First-principles data

## Al/Ag(111) (single adatom, 1.5% biaxial tensile strain)
PBEsol results
remark: the same calculation in r2SCAN+rVV10 missed its lab check on metal adatoms
atomic adsorption energy with respect to the isolated atom (negative means binding): -2.905 eV

## Hf-doped Cu(111)/bilayer graphene coincidence interface, solute coverage of one atom per 0.66 nm², surface unit cells matched 12:13, relative rotation 16.1°, -1.5% and -1.5% strain on graphene
RPBE+D4 results
remark: the same calculation in r2SCAN missed its lab check; an idealized interface, with no sites tried inside the graphene
Rice-Wang strengthening energy per solute atom (positive = strengthening, negative = embrittling), solute remaining on the Cu surface: 0.10 eV